[PET-OMat-S (machine-learned potential)] Co3Zn2Al [I4/mmm] (remark: without LO-TO splitting): ω_max(Γ) = 335 1/cm
[LAK] B4BiAsSb2 [Amm2], -0.8% biaxial strain in the (001) plane: onset of the high-absorption region (α ≥ 10/μm) = 2.970 eV, R(589 nm) = 31.26 %, index of refraction at 589 nm = 3.536, extinction coefficient at 589 nm = 0.052, index of refraction at 193 nm = 2.183, extinction coefficient at 193 nm = 3.114
[PET-OMAD-S (machine-learned potential)] In3Ga4SbAs6 [R3m]: mean atomic volume = 26 Å^3/atom
[HLE17] KCdCrBr6 [P312], under biaxial strain of +1% in the (0001) plane: highest spin magnetic moment among all atomic sites = 3.363 μ_B
[HSE06+D3] hydrogen chloride [Pnma], pressurized to 1.5 GPa: computed bandgap = 7.4 eV
[PBEsol] La4Al2O [I4/mmm], [110]–[001] shear strain: +1.2%: mean density of states in a window of roughly ±0.2 eV centred on EF = 0.961 states/eV per atom, strain energy per atom = 0.044 meV/atom, tangential stress = 0.036 GPa
[AM05] ZrRhAl5 [P4/mmm], -2.4% (100) biaxial strain, out-of-plane dimension fixed: mean density of states in a window of roughly ±0.2 eV centred on EF = 0.316 states/eV per atom
[HSE06] SrYMg4Pt2 [Amm2], +2% strain applied along the [100] axis: computed bandgap = 0.0 eV
[LDA] ZrCo2 [Fd-3m]: mean density of states in a window of roughly ±0.2 eV centred on EF = 1.226 states/eV per atom
[PBEsol] CaLaIrCo [Amm2]: formation enthalpy = -0.2 eV atom⁻¹
[MACE-MPA-0 (machine-learned potential)] ordered Ge0.375Sn0.375Si0.25 [Cm], under biaxial strain of +1% in the (001) plane: mean atomic volume = 27 Å^3/atom
[PBEsol] InAgO [Cmme]: formation enthalpy = -0.3 eV atom⁻¹
[PET-OMAD-S (machine-learned potential)] SnGe5N8 [F-43m], on the lattice of SnSi5N8: B0 = 409 GPa
[PBEsol+U] LuMoO4 [I41/amd]: mean density of states in a window of roughly ±0.4 eV centred on EF = 0.519 states/eV per atom, degree of spin polarisation around EF = 62.42 %, highest spin magnetic moment among all atomic sites = 0.663 μ_B
[r2SCAN] palladium monogermanide [Cmcm]: mean density of states in a window of roughly ±0.2 eV centred on EF = 0.519 states/eV per atom, Hill-averaged shear modulus GH = 25.77 GPa, E_VRH = 72.75 GPa, Voigt-Reuss-Hill Poisson ratio ν_VRH = 0.412, polycrystalline P-wave velocity = 4.415 km/s, S-wave velocity of the polycrystalline material = 1.711 km/s
[DSH] C7H7ClO4 [P-1], +1.5% biaxial strain in the (010) plane: computed bandgap = 5.7 eV
[N12] lanthanum monoantimonide [P4/mmm] (remark: doubtful): mean density of states in a window of roughly ±0.2 eV centred on EF = 0.605 states/eV per atom, average band velocity magnitude at EF = 3.681 10⁵ m/s
[rSCAN] Ta2MnPt9 [P4/mmm] (remark: doubtful: it includes the strain energy of another functional's geometry): formation enthalpy = -0.7 eV atom⁻¹
[PBEsol] Mn3Si2 [R-3m]: calculated density = 6.003 g/cm^3, ⟨dNN⟩ = 2.393 Å, unit-cell parameter a = 4.899 Å, unit cell dimension c = 17.64 Å, average Mn-site bond length (11 nearest neighbors) = 2.443 Å
[RPA@r²SCAN] HfSTe [R-3m]: formation enthalpy = -1.4 eV atom⁻¹
[MACE-MPA-0 (machine-learned potential)] Ca2AlCrF10 [P-1], at 3 GPa: mean atomic volume = 14 Å^3/atom
[MS-B86bl] BaPd2Sb2 [I4/mmm]: mean atomic volume = 25 Å^3/atom
[PBEsol] YAu2Sn [Fm-3m]: mean density of states in a window of roughly ±0.4 eV centred on EF = 0.344 states/eV per atom
[PET-OMAD-S (machine-learned potential)] Lu4AsTe3 [Cmmm]: mean atomic volume = 26 Å^3/atom
[HSE06] orthorhombic tridymite (silicon dioxide) [C2221], [001]–[100] shear strain: +3.6%: CBM effective mass = 0.56 m0; vs observed: SiO2 (amorphous): electron mass 0.5 m_e (film, tunnelling effective mass, thermally grown thin oxide, Fowler-Nordheim tunnelling)
[PBEsol] Y3Cd4Al2 [C2/m]: computed bandgap = 0.0 eV
[MACE-MPA-0 (machine-learned potential)] ordered Sr0.5Ca0.5O [P-3m1]: energy measured from that of the P-3m1 ordering with an unlike-pair fraction of 25% = -0.497 meV/atom
[PBEsol] FeCoPtPd [Pmmm]: calculated density = 13.26 g/cm^3, ⟨dNN⟩ = 2.635 Å, unit-cell parameter a = 3.703 Å, length of lattice vector b = 3.749 Å, unit cell dimension c = 3.757 Å, average Pd-site bond length (12 nearest neighbors) = 2.642 Å
[LDA] titanium(III) chloride, 2D slab: net magnetic moment μ = 0.2 μ_B/atom
[PBEsol] LuZnPO [R-3m], uniaxially strained by +2.4% along [0001], zero transverse strain: strain energy per atom = 5.194 meV/atom, uniaxial normal stress (compression negative) = 4.544 GPa
[r2SCAN] MgSc4Al5 [P4/mmm], +1.5% biaxial strain in the (001) plane: mean density of states in a window of roughly ±0.2 eV centred on EF = 0.514 states/eV per atom, strain energy per atom = 1.542 meV/atom, ⟨σ∥⟩ (tension positive) = 0.932 GPa
[MACE-MPA-0 (machine-learned potential)] Heusler Co2MnGa: mean atomic volume = 12 Å^3/atom